At the PBEsol level, a (001) film of Ba2SnO4 (about 13 Å thick, with Pb for the outermost Ba) shows a valence band maximum below the vacuum level of 5.17 eV. According to PW91, the (010) surface of SnGe2SeTe2 (Cm) (10.4 Å film) has a valence band maximum below the vacuum level of 4.58 eV. According to PBEsol, the (100) surface of Zn3SSe2 (Cmc21) (17.6 Å film) has a valence band maximum below the vacuum level of 5.79 eV. At the PBEsol level, the (11-20) ordered AlP0.5As0.5 surface (#160) (film thickness 3.9 Å) shows a valence band maximum below the vacuum level of 5.85 eV.